## LiBeN (P21/c), at 600 K
DFT (r2SCAN) results
phonon thermal conductivity: 8.3 W/m-K
κ_lat without phonon-isotope scattering: 8.3 W/m-K
lattice thermal conductivity of a polycrystal with 100 nm grains: 7.2 W/m-K
phonon thermal diffusivity Dph: 2.0 mm²/s
volumetric heat capacity at constant volume: 4.21 MJ/(m³ K)
heat-capacity-weighted phonon–phonon linewidth in per cent of frequency: 2.5